DFT results

We ran r2SCAN on HSE06 geometries on Y_i in silicon (Si) (charge +1, spin 1, about C3v symmetry, nucleus: Si with 4 Si at 2.31 to 2.35 Å, 4.87 Å from the atom with the most spin, mean of 3 alike) (remark: the ground state is unsure) and found that its net spin on the atom (in its Voronoi cell) is 0.005 electrons.
When H2 adsorbed on a full inhibitor layer of CF3COOH (bound by CF3COOH + NH2* → C2O2F3* + NH3; 3.4 per nm²) on amorphous Si3N4 with 4.3×10¹⁴ cm⁻² NH2 and 4.3×10¹⁴ cm⁻² NH (1.16 nm² supercell) is calculated with rev-vdW-DF2//r2SCAN+rVV10 (remark: r2SCAN+rVV10 missed its lab check on layers' densities and losses; one patch of a glass that a learned potential made; the slab has a lower form), the molecular adsorption energy (negative if bound) is -0.12 eV.
When O interstitial in amorphous In-Ga-Zn-O (In:Ga:Zn = 2:3:1) (local structure when q = 0: peroxide unit, one O bound to In/In at 2.13/2.19 Å, the other to Ga/Zn at 2.00/2.01 Å) is calculated with DFT-HSE06 (remark: a learned potential made the glass; not checked against measurements, and a related check on crystals missed; the RPA puts such levels lower in energy; one site in one model), the transition level below conduction band (0/-2) is 0.84 eV.
When H_i in a-Ga-Zn-O (Ga:Zn = 2:1) is calculated with HSE06 (relaxed in HSE06) (remark: a learned potential made the glass; not checked against measurements; some of its traps are shallow in r2SCAN, and may ionise in a larger cell), the standard deviation over sites of the energy as a hydroxyl beside two trapped electrons less that as a hydride (charge -1) is 0.40 eV.
We ran r2SCAN + one-dimensional multiphonon theory with HSE06 coupling on Fe on In's site in bixbyite In2O3 in Ia-3 (on the In site with 6 O neighbours at a mean 2.18 Å, net spin 3 μB at charge +2 and 4 μB at charge +1, in a metastable form at charge +1) (remark: a lower electronic state was found; from an extrapolated curve; other routes probably dominate; depends on where the coupling is taken; such values missed their lab check badly, and real capture can be far faster) and found that its direct multiphonon capture cross-section at 300 K (electron capture at charge +2) is 2e-14 cm².
We ran r2SCAN with HSE06 band edges on Cr_Ba in tetragonal barium titanate in P4mm, #99 (remark: the perfect host is probably unstable at 0 K; less sure for a partly filled d or f shell; the host's gap is unsure; this method missed its lab check) and found that its transition level above valence band (+4/+3) is 0.54 eV, its transition level below conduction band (+4/+3) is 2.77 eV, its transition level above valence band (+3/+1) is 1.66 eV, its transition level below conduction band (+3/+1) is 1.65 eV, its transition level above valence band (+1/0) is 2.40 eV and its transition level below conduction band (+1/0) is 0.91 eV.
When I loss from SiH2I2* to form SiH2I* and I* on the Si-terminated (112) facet of tetragonal-phase MoSi2 already carrying 16.9 Si adatoms per nm² (surface cell area 1.24 nm²) is calculated with harmonic transition-state theory on r2SCAN+rVV10//rev-vdW-DF2 (remark: the same calculation in rev-vdW-DF2 missed its lab check on clean surfaces' barriers; the layer has a lower arrangement that the search missed; the surface itself rearranges; counts from the reactant's rearranged layer), the log10 of the reaction probability per collision from the gas (300 °C) is -0.9.
We ran ωB97M(2)//PBE0-D3(BJ) on the gas-phase reaction SiF(CH3)3 → C2H6 + SiFCH3 (remark: not checked against measurements) and found that its reaction enthalpy at 298 K is 249.7 kJ/mol.
We ran HISS on a Si dangling bond (backed by three C) with P in place of the Si near the interface of SiO2 on the polar faces of 4H-SiC (model 3) (0.7 Å into the 4H-SiC from interface 1, the Si face, (0001), of 4H-SiC against SiO2) (remark: one site in one model; shallow levels aren't counted) and found that its stable charge with the Fermi level at the VBM of 4H-SiC is 2 e and its stable charge with the Fermi level at the CBM of 4H-SiC is 0.00 e.
We ran r2SCAN+rVV10//rev-vdW-DF2 on atomic H adlayer on Si-terminated tetragonal WSi2(112) (surface cell area 1.24 nm²) (remark: not checked against measurements; the surface itself rearranges) and found that its mean formation energy per adsorbate (19.3 per nm², against H2(g)) is -0.16 eV.
When a single Ti adatom on 4H-SiC(0001), with one H on each top Si atom (including reactions with the surface) is calculated with r2SCAN+rVV10 (remark: this method missed its lab check; it reacts with the surface, and a lower structure may well be missing), the binding energy against the free atom (positive if bound) is 1.30 eV.
When La_Zr in m-zirconia (charge 0, spin 1/2, about C1 symmetry, nucleus: Zr with 7 O at 2.03 to 2.33 Å, 3.93 Å from the atom with the most spin) is calculated with r2SCAN on HSE06 geometries (remark: a lower, rearranged state exists), the quadrupole coupling eQVzz/h of ⁹¹Zr is 23.0 MHz and the net spin on the atom (in its Voronoi cell) is 0.004 electrons.
We ran DFT-HSE06 on the N_O defect in a-In-Ga-Zn-O with a cation ratio of In:Ga:Zn = 2:1:1 (remark: a learned potential made the glass; not checked against measurements, and a related check on crystals missed) and found that its standard deviation over sites of the transition level (+1/-1) is 0.24 eV and its standard deviation over sites of the transition level above valence band (+1/-1) is 0.25 eV.
We ran r2SCAN+rVV10 on tetrakis(tert-butoxo)hafnium adsorbed on a full inhibitor layer of acetylacetone (enol) (bound by Hacac → C5H7O2* + ½ H2; 2.5 per nm²) on clean ruthenium (0001) surface (1.57 nm² supercell) (remark: not checked against measurements) and found that its molecular adsorption energy (negative if bound) is -1.21 eV.
When wurtzite AlN alloyed with Ga and La at 8.33% and 8.33% of the cation sites, respectively (stress-free, Al40Ga4La4N48 SQS supercell, one configuration) is calculated with DFT-HSE06 (remark: the same calculation in r2SCAN+rVV10 missed its lab check), the optical permittivity perpendicular to c is 4.65 and the optical permittivity along c is 4.75.
We ran r2SCAN+rVV10 on an isolated slab with 8 metal-atom layers built from bulk ferroelectric Pca21 HfO2 in the (011) orientation (c as the polar axis, uptake of 5 H2O per surface in a 37 Å² cell) (remark: not checked against measurements) and found that its spacing between cation layers 7 and 8 (counted from the polarization's positive face) is 1.789 Å.